Ni(CH3C(O)CHC(CH2)O)(acac) adsorbed on Si-terminated NiSi2(111), acac: acetylacetonate by rev-vdW-DF2 (remark: some starts fell apart, so it may be short-lived) => longest Ni–C bond in the adsorbed species 2.14 Å
Ni(CH2CHCH2)Cp adsorbed on Al/Ni-terminated NiAl(110) precovered with 2.1 CH2CHCH2 per nm², supercell area of 0.94 nm² by rev-vdW-DF2 => longest Ni–C bond in the adsorbed species 2.17 Å, maximum C-C bond length within the adsorbate 1.45 Å